We ran PBEsol on r2SCAN+rVV10 geometries on TiO₂:Sc (rutile, 2 Sc_Ti + 1 V_O in 8 f.u.) (most stable configuration found, (101)-oriented film pseudomorphic on MoO₂, P1 symmetry, axes of the ideal rutile cell) (remark: not checked against measurements) and found that its mean Born effective charge of Ti along a is 5.06 e, its mean Born effective charge of Ti along b is 5.35 e, its mean Born effective charge of Ti along c is 6.13 e, its mean Born effective charge of Sc along a is 3.94 e, its mean Born effective charge of Sc along b is 4.17 e and its mean Born effective charge of Sc along c is 5.02 e. When the reaction SiMe2(NMe2)2 → C6H17N2Si* + H* (by C-H scission; SiMe2(NMe2)2 = bis(dimethylamino)dimethylsilane) on bare Ru(0001) (1.01 nm² cell, gas at 10 Pa) is calculated with transition-state theory on rev-vdW-DF2//r2SCAN+rVV10 (remark: this method missed its lab check on sticking probabilities; assumes that the H is carried off), the log10 of the net rate per site in s⁻¹, ignoring competing reactions (150 °C) is 4.3, the log10 of the net rate per site in s⁻¹, ignoring competing reactions (250 °C) is 4.3, the log10 of the net rate per site in s⁻¹, ignoring competing reactions (350 °C) is 4.2 and the log10 of the net rate per site in s⁻¹, ignoring competing reactions (450 °C) is 4.2. When the etch step *Zr + *OH + HF(g) → *Zr-F + H2O(g) (HF turning OH into H2O) on hydroxylated monoclinic ZrO₂(001) with a bridging OH coverage of 7.5 per nm² (1.07 nm² surface cell) is calculated with r2SCAN+rVV10, the Bader charge of the reacting O atom at the transition state is -1.33 e, the Bader charge of the reacting F atom at the transition state is -0.78 e and the Bader charge of the reacting H atom at the transition state is 0.69 e. We ran ωB97M-V//ωB97X-D3(BJ) on the gas-phase reaction WCl5 + Si(NH2)4 → W(NHSi(NH2)3)Cl4 + HCl (second reactant: a molecular model of an amino group; surface modeled: silicon nitride) (remark: not checked against measurements; the new group bends back onto the metal, which a surface may not allow; strong spin-orbit coupling is left out) and found that its reaction enthalpy at 298 K is -81.8 kJ/mol, its Gibbs energy of reaction at 100 °C and 1 bar is -71.7 kJ/mol, its Gibbs energy of reaction at 200 °C and 1 bar is -68.5 kJ/mol, its Gibbs energy of reaction at 300 °C and 1 bar is -65.4 kJ/mol and its Gibbs energy of reaction at 400 °C and 1 bar is -62.2 kJ/mol. When a free-standing (011) film of 8 cation layers cut from monoclinic (P21/c) Hf0.5Zr0.5O2 (Hf and Zr in alternate planes, 1×2 cell, bare) is calculated with r2SCAN+rVV10 (remark: not checked against measurements), the surface stress along the cell's 5.11 Å edge (positive if tensile) is -1.52 N/m, the surface stress perpendicular to the cell's 5.11 Å edge (positive if tensile) is 2.06 N/m and the magnitude of the shear surface stress along the cell's 5.11 Å edge is 0.28 N/m. We ran CCSD(T)//ωB97X-D3(BJ) on electron-impact polar dissociation of ReI gas to I⁻ + Re⁺ (remark: not checked against measurements; a ground state's spin is unsure) and found that its thermochemical threshold energy at 0 K is 6.66 eV. We ran ωB97M-V//ωB97X-D3(BJ) on gaseous GeEt (name: ethylgermanium) and found that its change in the cation's energy on relaxing from the neutral's geometry is -0.14 eV and its change in the anion's energy on relaxing from the neutral's geometry is -0.05 eV. We ran transition-state theory on r2SCAN+rVV10 on the reaction Ge2H6(g) + H* → GeH3* + GeH4(g) (exchange with a surface group; the two bonds swap partners) at a surface Si atom on Si(001)-2x1:H containing one P atom in the subsurface position right below the reaction site (2.36 nm² surface cell) (remark: not checked against measurements; a lower path may exist; its electronic state is in doubt) and found that its log10 of the rate of crossing the barrier in s⁻¹ (from the gas at 1 Torr, per free site, 400 °C) is -9.6, its log10 of the rate of crossing the barrier in s⁻¹ (from the gas at 1 Torr, per free site, 600 °C) is -6.6, its log10 of the rate of crossing the barrier in s⁻¹ (from the gas at 1 Torr, per free site, 800 °C) is -4.7, its log10 of the rate of crossing the barrier in s⁻¹ (from the gas at 1 Torr, per free site, 1000 °C) is -3.3, its log10 of the rate constant of crossing the barrier in s⁻¹ (from the adsorbed state, 400 °C) is -0.8 and its log10 of the rate constant of crossing the barrier in s⁻¹ (from the adsorbed state, 600 °C) is 2.6.